rock salt AlN with La on 8.33% of the cation sites, stress-free, one quasi-random Al44La4N48 cell by r2SCAN+rVV10 (remark: not checked against measurements) -> unit-cell parameter a 4.216 angstrom
bare amorphous HfO2, reaction Hf* + TaCl5(g) → [1 Ta in Hf's place, with 1 Cl adsorbed]* + HfCl4(g) at a top Hf atom (originally bonded to 5 O), 1.19 nm² cell by RPBE//r2SCAN+rVV10 (remark: not checked against measurements; one patch of a glass that a learned potential made) -> conversion reaction energy -0.96 eV
vacuum-separated Hf0.5Zr0.5O2 (-101) slab containing 8 cation layers and constructed from the monoclinic structure (space group P21/c), alternating planes of hafnium and zirconium, uptake of 1 NH3 per 35 Å² cell on each face by one-shot HSE06 on r2SCAN+rVV10 orbitals and geometries (remark: not checked against measurements; sensitive to the arrangement of H; the k-mesh can miss a band edge) -> bulk-referenced electron affinity (average of the two surfaces) -0.23 eV
amorphous SiO2 with a surface OH density of 4.1 nm⁻², band of the rock of CH3 bonded to C (mixed with the C-C stretch of CH2 bonded to C and Si; skeletal bend at Si bonded to C and three O; the lower in wavenumber of 2 such; one mode per cell) at the reacting site after the step O-H* + Si(nPr)(OMe)3 → O-Si(nPr)(OMe)2* + MeOH, lateral cell size 1.5 nm² by DFT-PBEsol (remark: not checked against measurements; one small patch, and a learned potential made the glass; the product may have lower forms) -> IR band intensity per simulation cell (electric field along the surface normal) 2.3 km/mol
ilmenite BaTiO3, R-3, stress-free by r2SCAN+rVV10 (remark: not checked against measurements; the ilmenite-type cell's phonons weren't tested) -> smallest unit-cell parameter 5.419 angstrom, intermediate lattice parameter 5.419 angstrom, largest lattice constant 16.753 angstrom, V per formula unit 71.00 Å^3, max. displacement from ideal site 0.37 angstrom
B-substituted wurtzite Al0.67Sc0.33N (8.33% cation-site substitution), Al28Sc16B4N48 SQS (one configuration), (0001) film strained biaxially by -3%, homogeneous +P to -P or reverse switching through the layered hexagonal structure by r2SCAN+rVV10 (remark: this method missed its lab check; real films switch at far lower fields) -> intrinsic coercive field from the maximum slope of the switching path, forward 31.4 MV/cm, intrinsic switching field from the maximum slope of the energy path, backward 29.9 MV/cm
amorphous InGaZnO4 (cooled at 3 K/ps), O atom (bonded to 2 In and 2 Zn; 3.05 Å from the defect) at an O vacancy holding one H (charge +1; as H on metal; the missing O was bonded to 2 In and 1 Ga; nearest metals Ga at 1.8 Å, In at 2.0 Å, In at 2.4 Å, Zn at 3.2 Å and Zn at 3.3 Å) by DFT-r2SCAN (remark: such values missed their lab check; a learned potential made the glass) -> ¹⁷O NMR quadrupolar coupling parameter C_Q 2.70 MHz, η_Q 0.30
adsorbed WO2Cl on W(110) by rev-vdW-DF2 (remark: this method missed its lab check) -> E_ads (negative if bound) -5.33 eV, ΔE_form (ref. W(s), HCl(g), H2O(g), H2(g)) -3.56 eV
Gd/Nb-codoped HfO2 in the antipolar Pbca phase, 3.12 cation% Gd and 3.12 cation% Nb, no applied stress, one SQS realization with cell contents Hf30GdNbO64 by DFT (LDA) (remark: not checked against measurements) -> energy difference from the polar Pca2_1 phase, E − E(Pca2_1) -18.9 meV per formula unit
the aqueous cleavage of the Si-O bond of Si(OH)3-OTi(OH)3 (a cluster model of a silicate of Ti) by H3PO4, 3 further explicit waters, etchant at 1 mol/L, an alternative to the lowest path found, associative path by LC-ωPBE-D3(BJ)/SMD//B3LYP-D4 (remark: this method missed its lab check; the metal has fewer neighbors than in many solids, so may react far more easily than its film; the metal may hold too few waters; forms with a further bridge, which can be much lower, were left out) -> maximum Gibbs energy rise from the reactants or any minimum to a later transition state at 25 °C 75.3 kJ mol⁻¹
monoclinic gallium oxide, Cu_Ga defect, charge +1, spin 3/2, on the Ga site with 6 O at a mean 2.00 Å, about Cs symmetry, nucleus: Ga with 4 O at 1.82 to 1.89 Å, 3.4 Å from the atom with the most spin, mean of 2 alike by r2SCAN on HSE06 geometries -> e²qQ/h for ⁶⁹Ga 24.0 MHz, net unpaired spin inside the atomic Voronoi polyhedron -0.002 electrons
the reaction CHNH* → HCN* + H* on Si-terminated Mo5Si3(110) by optB88-vdW//rev-vdW-DF2 (remark: not checked against measurements) -> reaction energy for separately adsorbed reactants and products 0.16 eV
product complex of the gas-phase silylation TiCpCl3 + SiH4 → Ti(SiH3)Cl3 + CpH, S = 0 by r2SCAN-D4//ωB97X-D3(BJ) (remark: not checked against measurements) -> H_rel (298 K, separated reactants as zero) 163.1 kJ mol⁻¹
the reaction cyclo[CH2CH2CH2CH2CH]* → cyclo[CH2CH2CH2CHCH]* + H* on Co(0001) by harmonic transition-state theory on rev-vdW-DF2 (remark: this method missed its lab check on barriers) -> log10 k_fwd (s⁻¹) at 200 °C 12.5, log10 k_fwd (s⁻¹) at 300 °C 12.6, log10 k_fwd (s⁻¹) at 400 °C 12.7, common logarithm of the rate constant of the back reaction in s⁻¹ per site, at 300 °C and unit coverages 8.3
vapor-phase conversion of TaI5 and BH3 into TaHI4 and BH2I by exchange of ligands by ωB97X-D3(BJ) -> ΔS_r(T = 298 K, P = 1 bar) 30.1 J/(mol K), ΔZPVE from reactants to products 3.1 kJ mol⁻¹
amorphous indium gallium oxide with an atomic In:Ga ratio of 1:2, Ga atom (bonded to 6 O at 1.92 to 2.14 Å), quenched structure 1, no defects by DFT-r2SCAN (remark: such values missed their lab check; a learned potential made the glass) -> ⁷¹Ga quadrupole coupling C_Q (eQV_zz/h) -14.0 MHz, η_Q 0.50